{"formula": "VCrRh10", "sg": "Imm2", "xc": "SevenNet-0 (machine-learned potential)", "remark": "without LO-TO splitting", "top zone-centre optical mode [cm⁻¹]": 222}
{"formula": "Mg2Zn2S3Se", "sg": "P3m1, No. 156", "xc": "DFT (PBEsol)", "remark": "without LO-TO splitting", "top zone-centre optical mode [cm⁻¹]": 383}
{"formula": "Nd2MnO4", "sg": "I4/mmm, No. 139", "xc": "SevenNet-0 (machine-learned potential)", "remark": "without LO-TO splitting", "top zone-centre optical mode [cm⁻¹]": 459}
{"formula": "Cd5Zn2Se3Te4", "sg": "R3m, No. 160", "xc": "MACE-MPA-0 (machine-learned potential)", "remark": "without LO-TO splitting", "top zone-centre optical mode [cm⁻¹]": 199}
{"formula": "TiVIr6", "sg": "P-6m2, No. 187", "xc": "SevenNet-0 (machine-learned potential)", "remark": "without LO-TO splitting", "top zone-centre optical mode [cm⁻¹]": 210}
{"formula": "Li8Pb", "sg": "I4/mmm, No. 139", "xc": "PET-OMat-S (machine-learned potential)", "remark": "without LO-TO splitting", "top zone-centre optical mode [cm⁻¹]": 330}
{"formula": "ZrNbCoSi2", "sg": "I-4m2, No. 119", "xc": "DFT (PBEsol)", "remark": "without LO-TO splitting", "top zone-centre optical mode [cm⁻¹]": 511}
{"formula": "Co3Ni4", "sg": "I4/mmm, No. 139", "xc": "MEAM (force field)", "remark": "without LO-TO splitting", "top zone-centre optical mode [cm⁻¹]": 308}
{"formula": "RhAu3Cu4", "sg": "I4/mmm, No. 139", "xc": "r2SCAN meta-GGA", "remark": "without LO-TO splitting", "top zone-centre optical mode [cm⁻¹]": 214}
{"formula": "Pd5Au", "sg": "Cmmm, No. 65", "xc": "MACE-MPA-0 (machine-learned potential)", "remark": "without LO-TO splitting", "top zone-centre optical mode [cm⁻¹]": 185}
{"formula": "Pt2Al3", "sg": "P-3m1", "case": "-2.4% uniaxial strain along [0001]", "xc": "DFT (PBEsol)", "remark": "without LO-TO splitting", "top zone-centre optical mode [cm⁻¹]": 387}
{"formula": "C5H12Te4", "sg": "I-4, No. 82", "xc": "rVV10", "remark": "without LO-TO splitting", "top zone-centre optical mode [cm⁻¹]": 3028}
{"formula": "C4H3Cl2NS", "sg": "P21/c, No. 14", "xc": "HSE06+D3(BJ)", "remark": "without LO-TO splitting", "top zone-centre optical mode [cm⁻¹]": 3251}
{"formula": "Rb5CuBiP", "sg": "R3m, No. 160", "xc": "SevenNet-l3i5 (machine-learned potential)", "remark": "without LO-TO splitting", "top zone-centre optical mode [cm⁻¹]": 298}
{"formula": "K2NaSbO4", "sg": "I-4, No. 82", "xc": "DFT (PBEsol)", "remark": "without LO-TO splitting", "top zone-centre optical mode [cm⁻¹]": 710}
{"formula": "MgCdNi4Ga2", "sg": "Cmmm, No. 65", "xc": "vdW-DF2", "remark": "without LO-TO splitting", "top zone-centre optical mode [cm⁻¹]": 283}